DFT results

KLaS2 (R-3m), (11-20) surface, 8.5 Å film / r2SCAN+D3(BJ)-ATM / valence band maximum below the vacuum level: 4.64 eV
CaGa4Pd2Ru (R-3m), Ga_Pd (q = 0), 32-atom cell, from the pure elements / PBEsol / ΔE_f: 0.95 eV
CuAg3Sn2S4Se2 (P1) / PBE0 / theoretical band-gap energy: 1.47 eV
Br5PRb2 (I4mm), (100) face, 15.4 Å film / r2SCAN / γ_surf: 0.11 J/m²
Ge5La8Rh (I-4), Rh_La (q = 0) (9-fold site), 28-atom cell / r2SCAN / DOS near E_F (about ±0.4 eV): 0.560 states/eV per atom
GeO2 (I-42d), He_i (q = 0), 24-atom cell, Ge-rich / PBEsol / ΔE_f: 0.26 eV
Al3GaIn2P6 (P3m1), Si_In (site 1 of 2), 1 in 6 / MS1 / theoretical max. energy gap near E_F: 1.464 eV / theoretical HOMO-LUMO gap: 0.000 eV
Y6AlTe2 (P-62m) / HISS / theoretical band-gap energy: 0.00 eV
Br2CaClIn (Cmcm), V_Br (q = 0), 30-atom cell, from the pure elements / r2SCAN (remark: doubtful: it includes the strain energy of another functional's geometry) / ΔE_f: 4.01 eV
HgBi2 (P-3m1), (10-10) surface, 15.6 Å film / r2SCAN / DOS near E_F (about ±0.2 eV): 0.448 states/eV per atom
Ge4IrRh3 (Pm), Ir_i (q = 0), 32-atom cell / HSE12s / DOS near E_F (about ±0.4 eV): 0.265 states/eV per atom
InSb, Al_In, 1 in 16 / HSE06 (remark: doubtful: it includes the strain energy of another functional's geometry) / energy of substitution: -0.07 eV